MgZn2WO6 (R3) | DFT-r2SCAN | Vzz at the Mg nucleus: 0.27 ×10²¹ V/m² | asymmetry parameter η of the Mg EFG tensor: 0.00 | Mg quadrupolar coupling constant CQ (absolute value): 1.28 MHz | highest ν_NQR(Mg): 0.384 MHz | Vzz at the W nucleus: 0.54 ×10²¹ V/m² | asymmetry parameter η of the W EFG tensor: 0.00
RbAsF4 (P21) | DFT-r2SCAN | 2p-projected electron count per F site in the occupied bands: 5.6 | band center ε_2p − E_VBM of occupied F states: -3.08 eV
AlP3O9 (P-3c1) | DFT-r2SCAN | energy separation between the two highest valence bands: 0.00 eV
NpOCl4 (I4/m) | r²SCAN+rVV10 | basal-plane hole effective mass: 3.7 mₑ | hole mass parallel to the c-axis: 5.7 mₑ
Sr3Zn4Ge2 (C2/m) | DFT-r2SCAN | ⟨q_Bader⟩(Sr): 1.38 e | ⟨q_Bader⟩(Zn): -0.40 e | ⟨q_Bader⟩(Ge): -1.27 e
Tc3Se4Cl (P-1) | r²SCAN+rVV10 | mh* at 12° from [1−1−1]: 0.47 mₑ | hole mass 5° off the a-axis: 0.68 mₑ | mh* at 22° from [11−1]: 1.2 mₑ
Ca11Mn2N10 (Cm) | DFT-r2SCAN | shear modulus G: 30.2 GPa | tensile modulus: 77.7 GPa | transverse contraction ratio: 0.29 | volumetric mass density: 2.84 g cm⁻³ | bulk modulus under hydrostatic loading: 60.0 GPa | universal anisotropy: 0.73
Zn2CrO4 (Imma) | r²SCAN+U | worst-axis resistivity scaling figure of merit ρ0 × λ: 103 ×10⁻¹⁶ Ω m² | current spin polarization: 100 %